{"formula": "Rb2SbCl6", "sg": "Fm-3m", "case": "(111) surface, 5.8 Å film", "xc": "r²SCAN", "mean distance to the nearest neighbour [Å]": 2.720, "distance between the film's outermost nuclei [Å]": 2.865, "shortest distance between two atoms [Å]": 2.526}
{"formula": "3R-molybdenum disulfide", "case": "nanosheet, 5L", "xc": "PBE+D3(BJ)", "mean distance to the nearest neighbour [Å]": 2.400, "height between the outermost atoms [Å]": 27.16, "mean spacing of the layers [Å]": 6.008}
{"formula": "ordered Mg0.5Zn0.5Cl2", "sg": "C2/m, No. 12", "case": "nanosheet, 2L", "xc": "PBE+D3(BJ)", "mean distance to the nearest neighbour [Å]": 2.479, "height between the outermost atoms [Å]": 8.657, "mean spacing of the layers [Å]": 5.882}
{"formula": "TiNiAl4", "sg": "Amm2", "case": "(010) surface, 7.8 Å film", "xc": "PBEsol", "mean distance to the nearest neighbour [Å]": 2.540, "distance between the film's outermost nuclei [Å]": 6.254, "shortest distance between two atoms [Å]": 2.346}
{"formula": "lead selenide", "case": "(110) thin film, thickness ~15 Å, Cd replacing the outermost Pb atoms", "xc": "LDA", "mean distance to the nearest neighbour [Å]": 2.853, "height between the outermost atoms [Å]": 12.86, "distance from a replaced site to the nearest atom of the rest of the film [Å]": 2.617}
{"formula": "YAl2Si2", "sg": "P-3m1", "case": "(11-20) surface, 4.2 Å film", "xc": "PBEsol", "mean distance to the nearest neighbour [Å]": 2.549, "distance between the film's outermost nuclei [Å]": 2.458, "shortest distance between two atoms [Å]": 2.471}
{"formula": "CdIn2", "case": "(001) thin film, ~8 Å thick ({111} of the parent cubic lattice), outermost In replaced by Al", "xc": "PBEsol", "mean distance to the nearest neighbour [Å]": 2.980, "height between the outermost atoms [Å]": 4.569, "distance from a replaced site to the nearest atom of the rest of the film [Å]": 2.980}
{"formula": "ordered Sb2S1.5Se1.5", "sg": "Pmc2_1, No. 26", "case": "nanosheet, 1 monolayer", "xc": "PBE+D3(BJ)", "mean distance to the nearest neighbour [Å]": 2.572, "height between the outermost atoms [Å]": 6.781, "lattice constant a [Å]": 3.895, "lattice constant b [Å]": 9.332}
{"formula": "Zn4S3Se", "sg": "Cm", "case": "(010) surface, 9.6 Å film", "xc": "PBEsol", "mean distance to the nearest neighbour [Å]": 2.296, "distance between the film's outermost nuclei [Å]": 8.251, "shortest distance between two atoms [Å]": 2.230}
{"formula": "hexagonal YPdAl", "case": "(10-10) facet, 18.6 Å slab", "xc": "PBE", "mean distance to the nearest neighbour [Å]": 2.758, "distance between the film's outermost nuclei [Å]": 17.22, "shortest distance between two atoms [Å]": 2.633}
{"formula": "CdHgAsI", "sg": "R3m, No. 160", "case": "(11-20) facet, 9.2 Å slab", "xc": "PBE", "mean distance to the nearest neighbour [Å]": 2.620, "distance between the film's outermost nuclei [Å]": 7.719, "shortest distance between two atoms [Å]": 2.511}
{"formula": "tin", "sg": "Cmce, No. 64", "case": "(001) facet, 12.9 Å slab", "xc": "PBE", "mean distance to the nearest neighbour [Å]": 3.128, "distance between the film's outermost nuclei [Å]": 11.20, "shortest distance between two atoms [Å]": 3.091}